formula, case, functional, remark, result
"near-interfacial V_O in an amorphous HfO2/Al2O3 bilayer, both layers amorphous", 0.1 Å into the a-Al2O3 from interface 1, TASK, one site in one model; the defect moves or rebonds away from this site; a lower structure may be missing; the same calculation in HSE06 missed its lab check, (+2/-1) charge transition level above the VBM of amorphous HfO2 4.59 eV
O vacancy decorated with NH near the interface of amorphous HfO2 on amorphous SiO2, 0.3 Å into the a-HfO2 from interface 1, HISS, one site in one model; includes a wider rearrangement of the stack; the same calculation in HSE06 missed its lab check, (0/-2) charge transition level above the VBM of amorphous HfO2 5.33 eV